First-principles data

AgRhS2 (R-3m), electrons | r²SCAN + spin-orbit coupling (remark: The undoped crystal's own electrons and holes change the coefficient by 10 μV/K or more up to 10¹⁸ per cm³ at 900 K, and the second set's often at heavier doping and lower temperature too. Those values hang on the gap, and on giving electrons and holes the same relaxation time. r2SCAN usually makes a gap too narrow. HSE06 gives these bands a gap of 1.64 eV) | Seebeck coefficient at 900 K (doping 1e+18 per cm³) -448 μV/K | Seebeck coefficient at 900 K (doping 1e+19 per cm³) -450 μV/K | Seebeck coefficient at 900 K (doping 1e+20 per cm³) -266 μV/K | Seebeck coefficient at 900 K (doping 1e+21 per cm³) -112 μV/K
Ag2Cu2O3 (I4_1/amd), T = 600 K | r2SCAN | lattice thermal conductivity (a) 2.8 W/(m K) | lattice thermal conductivity (b) 2.8 W/(m K) | lattice thermal conductivity (c) 2.4 W/(m K)
NiMn2Ti3(PO4)6 (R3), T = 600 K | r²SCAN+U | frequency below which heat is carried in 100 nm grains (50%) 57 cm-1 | frequency below which heat is carried in 100 nm grains (90%) 252 cm-1
Sr7W4O19 (C2/m), electrons | r²SCAN + spin-orbit coupling | Seebeck coefficient at 900 K (doping 1e+18 per cm³) -738 μV/K | Seebeck coefficient at 900 K (doping 1e+19 per cm³) -540 μV/K | Seebeck coefficient at 900 K (doping 1e+20 per cm³) -341 μV/K | Seebeck coefficient at 900 K (doping 1e+21 per cm³) -139 μV/K
TiSi2O6 (C2/c), T = 300 K | r2SCAN | median free path (heat carriers) 32 nm | median speed (heat carriers) 3.9 km/s | median lifetime (heat carriers) 8.1 ps
MgCd2ZnTe4 (I-4) | r²SCAN+rVV10 | vibrational free energy (50 K) 21 meV/atom | vibrational free energy (100 K) 14 meV/atom | vibrational free energy (200 K) -14 meV/atom | vibrational free energy (298 K) -54 meV/atom | vibrational free energy (600 K) -220 meV/atom | vibrational free energy (1000 K) -499 meV/atom
DyRu2Ge2 (I4/mmm) | r2SCAN | percent change of axes for 1 percent of volume (a) 0.30 | percent change of axes for 1 percent of volume (c) 0.39
CaTi2O5 (C2) | HSE06 | electronic permittivity 4.47 | refractive index 2.11 | birefringence 0.127 | reflectance below the gap 0.128 | electronic polarisability 12.2 Å³ per formula unit
In2S3 (Cmc2_1) | r²SCAN and r²SCAN+rVV10 (remark: signs depend on the cell's orientation) | Pockels coefficient (r23) 2.66 pm/V | Pockels coefficient (r33) -1.44 pm/V | Pockels coefficient (r42) 0.91 pm/V | Pockels coefficient (r51) -0.77 pm/V | Pockels coefficient (r13) -0.12 pm/V
Mo2Te3Se (P3m1), T = 600 K | r²SCAN+rVV10 | lattice thermal conductivity within one 100 nm grain (a) 8.6 W/(m K) | lattice thermal conductivity within one 100 nm grain (b) 8.6 W/(m K) | lattice thermal conductivity within one 100 nm grain (c) 0.37 W/(m K)
Sr6TeSe2S3 (C2/m) | r²SCAN+rVV10 | mean phonon frequency (Sr) 118 cm-1 | mean phonon frequency (Te) 105 cm-1 | mean phonon frequency (Se) 122 cm-1 | mean phonon frequency (S) 192 cm-1
Ti3SnO8 (Immm), electrons | HSE06 + spin-orbit coupling | highest power factor over relaxation time (300 K) 11 ×10¹⁰ W/(m K² s) | highest power factor over relaxation time (600 K) 34 ×10¹⁰ W/(m K² s) | highest power factor over relaxation time (900 K) 55 ×10¹⁰ W/(m K² s)
SrBiGaO4 (Cmcm), holes | HSE06 + spin-orbit coupling | highest power factor over relaxation time (300 K) 32 ×10¹⁰ W/(m K² s) | highest power factor over relaxation time (600 K) 83 ×10¹⁰ W/(m K² s) | highest power factor over relaxation time (900 K) 120 ×10¹⁰ W/(m K² s)
InNbO4 (P2/c), electrons | HSE06 + spin-orbit coupling | Seebeck coefficient at 900 K (doping 1e+18 per cm³) -792 μV/K | Seebeck coefficient at 900 K (doping 1e+19 per cm³) -594 μV/K | Seebeck coefficient at 900 K (doping 1e+20 per cm³) -397 μV/K | Seebeck coefficient at 900 K (doping 1e+21 per cm³) -206 μV/K
NbCoSi (Pnma) | r²SCAN + spin-orbit coupling (remark: The undoped crystal's own electrons and holes change the coefficient by 10 μV/K or more up to 10²¹ per cm³ at 300 K, up to 10²¹ at 600 K and up to 10²¹ at 900 K, and the second set's often at heavier doping and lower temperature too. Those values, of which some even have their sign reversed, hang on the overlap, and on giving electrons and holes the same relaxation time) | undoped conductivity over relaxation time (a, 300 K) 33 ×10¹⁸ per Ω m s | undoped conductivity over relaxation time (a, 600 K) 34 ×10¹⁸ per Ω m s | undoped conductivity over relaxation time (a, 900 K) 37 ×10¹⁸ per Ω m s | undoped conductivity over relaxation time (b, 300 K) 69 ×10¹⁸ per Ω m s | undoped conductivity over relaxation time (b, 600 K) 70 ×10¹⁸ per Ω m s | undoped conductivity over relaxation time (b, 900 K) 75 ×10¹⁸ per Ω m s
Cd3BeTe4 (I-42m) | HSE06 | electronic permittivity 7.09 | refractive index 2.66 | birefringence 0.025 | reflectance below the gap 0.206 | electronic polarisability 39.7 Å³ per formula unit
MnSO3 (R-3) | r²SCAN+U | rms displacement at 298 K (Mn, c) 0.093 Å | rms displacement at 298 K (Mn, perpendicular to c) 0.098 Å | rms displacement at 298 K (S, c) 0.089 Å | rms displacement at 298 K (S, perpendicular to c) 0.086 Å | rms displacement at 298 K (O, c) 0.106 Å | rms displacement at 298 K (O, perpendicular to c) 0.107 Å
DyMoO4Cl (C2/m) | r2SCAN (remark: without LO-TO splitting) | top optical phonon 970 cm-1
tetragonal InTe (I4/mcm) | r²SCAN+rVV10 (remark: has imaginary modes; may be too low, without LO-TO splitting) | highest phonon frequency 189 cm-1
Y2BiSb (R-3m) | r2SCAN | phonon energy below which half of the resistivity at 77 K lies 18 meV
TiNb2O7 (Cm) | r2SCAN | powder d 4.71 pm/V | largest d with pump and harmonic polarised alike 10.6 pm/V | Miller ratio 0.059 pm/V
MnP2O7 (P-1) | r²SCAN+U | rms displacement along one axis at 0 K (Mn) 0.035 Å | rms displacement along one axis at 0 K (P) 0.039 Å | rms displacement along one axis at 0 K (O) 0.056 Å
Ca3ZnGe5O14 (P321), holes | r²SCAN + spin-orbit coupling (remark: The holes are so heavy that they may hop rather than move in bands, which the calculation assumes) | highest power factor over relaxation time (300 K) 15 ×10¹⁰ W/(m K² s) | highest power factor over relaxation time (600 K) 17 ×10¹⁰ W/(m K² s) | highest power factor over relaxation time (900 K) 15 ×10¹⁰ W/(m K² s)
BaCaZnSb2 (Cmc2_1), T = 600 K | r²SCAN+rVV10 | frequency below which heat is carried in 100 nm grains (50%) 51 cm-1 | frequency below which heat is carried in 100 nm grains (90%) 119 cm-1